Computed values

compound	case	functional	remark	result
the reaction CO* → C* + O* on N-terminated ε-TaN(10-11)	-	optB88-vdW//rev-vdW-DF2	not checked against measurements	reaction energy E_rxn, non-interacting separate adsorbates -1.43 eV
decomposition of surface-bound N2H4 to surface-bound NH2NH and H on Mo(110) with 2.7 coadsorbed CH2CHCH2 per nm²	1.12 nm² cell	rev-vdW-DF2	not checked against measurements	reaction energy E_rxn, non-interacting separate adsorbates -1.46 eV
a-Si3N4 slab terminated by NH2 (4.3 nm⁻²) and NH (4.3 nm⁻²)	reaction N-H* + HfCl4 → N-HfCl3* + HCl at a full inhibitor layer of dichlorodimethylsilane (bound by SiMe2Cl2 + H* → SiC2H6Cl* + HCl; 2.6 per nm²), less one molecule per cell,, surface cell area 1.16 nm²	HSE06-D3(BJ)//r²SCAN+rVV10	not checked against measurements; its edge-sharing tetrahedra may be unusually reactive; one patch of a glass that a learned potential made; the slab has a lower form	ΔE, separated reactants → separated products -0.29 eV
bare Ru(0001)	reaction Ru(EtCp)2 → C14H17Ru* + H* (by C-H scission; Ru(EtCp)2 = bis(ethylcyclopentadienyl)ruthenium) at a full inhibitor layer of ethanol (bound by EtOH → C2H5O* + ½ H2; 5.7 per nm²), less one molecule per cell,, 1.57 nm² cell	r²SCAN+rVV10	not checked against measurements; the inhibitors move aside, over an unknown barrier	reaction energy from the separated reactants to the adsorbed products -0.28 eV
the reaction CH2CHCHC* → CHCHCHC* + H* on N/Ti-terminated TiN(100)	-	RPBE//rev-vdW-DF2	not checked against measurements	reaction energy E_rxn, non-interacting separate adsorbates 0.88 eV
the reaction WF6* + BH2* → WF5* + BH2F* on W(110)	-	rev-vdW-DF2	this method puts whole depositions too far uphill; an adsorbed state has a lower form, perhaps behind a barrier	reaction energy E_rxn, non-interacting separate adsorbates -1.77 eV
the reaction HN(CH3)2* → N(CH3)2* + H* on Mo/N-terminated β-Mo2N(001)	-	RPBE//rev-vdW-DF2	not checked against measurements	reaction energy E_rxn, non-interacting separate adsorbates 0.18 eV
AlN(10-10) passivated with a single NH2 on every outermost Al and a single H on every outermost N	etch step *Al + *NH2 + HF(g) → *Al-F + NH3(g) (HF turning NH2 into NH3), cell area 0.93 nm²	HSE06-D3(BJ)//r²SCAN+rVV10	not checked against measurements	E(separated products) − E(separated reactants) -1.31 eV; ΔE (separated reactants → adsorbed products) -1.70 eV; desorption energy E_des of the volatile product 0.39 eV
a-HfO2 with a surface OH coverage of 6.7 per nm²	reaction O-H* + Hf(MeCp)2Me(OMe) → O-Hf(MeCp)2(OMe)* + CH4 (Hf(MeCp)2Me(OMe) = methoxo(methyl)bis(methylcyclopentadienyl)hafnium) at a full inhibitor layer of (dimethylamino)trimethylsilane (bound by SiMe3(NMe2) + H* → SiC3H9* + C2H7N; 2.5 per nm²), less one molecule per cell,, surface cell area 1.19 nm²	HSE06-D3(BJ)//r²SCAN+rVV10	not checked against measurements; a spectator ligand has slipped on or left its metal; one patch of a glass that a learned potential made	reaction energy from the separated reactants to the adsorbed products -1.52 eV
a-SiO2 with a surface OH coverage of 4.1 per nm²	reaction O-H* + Ru(C6H6)(chd) → O-Ru(C6H6)(chd·H)* (Ru(C6H6)(chd) = (benzene)(1,3-cyclohexadiene)ruthenium) at a full inhibitor layer of (dimethylamino)trimethylsilane (bound by SiMe3(NMe2) + H* → SiC3H9* + C2H7N; 2.8 per nm²), less one molecule per cell,, surface cell area 1.45 nm²	r²SCAN+rVV10	not checked against measurements; one patch of a glass that a learned potential made; the slab has a lower form	reaction energy from the separated reactants to the adsorbed products -0.07 eV
non-crystalline Zr2Al2O7	reaction Al-O + H2O → Al-OH + H-O of one molecule with one Al-O bond, for a representative 1.81 Å bond between the Al under attack (bound to 5 O) and the leaving-group O (bound to 1 Al and 2 Zr, at 112° and 133° to the bond)	r²SCAN on r²SCAN+rVV10 geometries	the same calculation in r2SCAN+rVV10 missed its lab check on reaction energies; a learned potential made the glass; other bonds change too; the search is unsure in glasses with a metal; the attacked bond doesn't fully break	reaction energy ΔE referenced to the isolated molecule and the bare glass, negative if favorable 0.93 eV
Re(0001) with 5.7×10¹⁴ Cl/cm² on its terrace	etch step *ReCl2 + *Cl → ReCl3(g) (the Re is an adatom, and takes Cl from the terrace), 1.05 nm² supercell	RPBE//r²SCAN+rVV10	not checked against measurements	energy of reaction to the adsorbed products, desorption energy not included 0.43 eV; reaction energy to the adsorbed product in its lowest form found 0.05 eV